Crystal, Space group, Case, Functional, Remark, Result
monoclinic IrPtSi2, Pm, -, WC, doubtful: it includes the strain energy of another functional's geometry, enthalpy of formation -0.8 eV/atom
monoclinic AsCo3O8V, C2/m, -, PBE+U, -, volume per atom 11 Å3/atom
tetragonal Si2Zr, I4/mmm, -, r²SCAN, -, D(E) averaged from about 0.2 eV below to about 0.2 eV above E_F 0.710 states/eV per atom; Fermi velocity averaged over the Fermi surface 5.146 10⁵ m/s; relative energy vs. the Cmcm polymorph 316.9 meV per atom
cubic ordered Mg0.75Zn0.25O, Pm-3m, -, MACE-MPA-0+D3(BJ) (machine-learned potential), -, relative energy vs. the R3m polymorph -70.19 meV per atom
rhombohedral Au2In3Sn, R3m, +1.5% axial strain along [1-100] at fixed cross-section, GGA-PBEsol, -, D(E) averaged from about 0.2 eV below to about 0.2 eV above E_F 0.360 states/eV per atom; strain energy per atom 1.595 meV per atom; uniaxial stress σ (positive in tension) 1.381 GPa
monoclinic HfSe4Ta, P2/m, "(100) biaxial strain, ε = -1.2%", LAK, -, D(E) averaged from about 0.2 eV below to about 0.2 eV above E_F 0.303 states/eV per atom
MnAl2O4 spinel, Fd-3m, -1.6% biaxial strain in the (001) plane, SevenNet-0 (machine-learned potential), -, "strain energy per atom 3.240 meV per atom; average in-plane normal stress (+ tensile, − compressive) -3.229 GPa"
monoclinic ordered Mg0.25Cd0.5Zn0.25Se, Pm, -, HSE06@PBE, -, theoretical electronic band gap 1.8 eV